Computed values

At the optB86b-vdW on r2SCAN geometries level, a gold interstitial defect (Au<sub>i</sub>) in CW<sub>2</sub> (space group P-31m) (remark: not checked against measurements) shows a heat of solution of Au from bulk gold of 5.75 eV. At the RPBE on r2SCAN geometries level, an extra B atom in amorphous Ni60Nb40 (relaxed from the largest voids, mean over sites) (remark: not checked against measurements; a learned potential made the glass) shows an insertion energy relative to bulk B of -0.84 eV and a solution energy at the easiest hop's saddle against bulk B of 0.10 eV. According to rev-vdW-DF2 on r2SCAN+rVV10 geometries, one Ne atom in non-crystalline MgSiO<sub>3</sub> (most stable location in one simulation box, center-to-nearest-atom distance in undisturbed glass: 2.7 Å, shortest contact: Ne···O 2.83 Å) (remark: not checked against measurements; a learned potential made the glass; bonds of the glass change; counted from a lower form of the glass) has a gas insertion energy E<sub>ins</sub> (w.r.t. the free gas, negative for binding) of -0.06 eV. At the r²SCAN level, copper incorporated on the platinum sublattice (Cu<sub>Pt</sub>) in Al<sub>2</sub>Pt (space group Fm-3m) (remark: not checked against measurements) shows a Cu impurity formation energy, referenced to bulk Cu and bulk Pt of 2.27 eV. According to r²SCAN, an added iridium atom in amorphous SiOₓ at x = 1.75 (net charge 0, mean of per-cell minimum-energy sites) (remark: not checked against measurements; the glass is a bond-switching model) has an insertion energy relative to bulk Ir of 2.87 eV and a solution energy relative to a free Ir atom of -4.23 eV. At the DD-PBE0 on r2SCAN geometries level, an extra Rh atom in amorphous Si4O5N2 (charge +1, Fermi level at mid-gap, mean over cells' lowest sites) (remark: not checked against measurements; a learned potential made the glass) shows a solution energy relative to a free Rh atom of -2.00 eV. According to r²SCAN, interstitial Ir in NiSi2 (space group Fm-3m) (remark: not checked against measurements; it pushes an atom of Ni off its site) has a heat of solution of Ir from bulk iridium of 0.17 eV. According to PBEsol on r2SCAN geometries, Sn on B's site in TaB2 (space group P6/mmm) (remark: not checked against measurements) has a Sn impurity formation energy, referenced to bulk Sn and bulk B of 9.24 eV.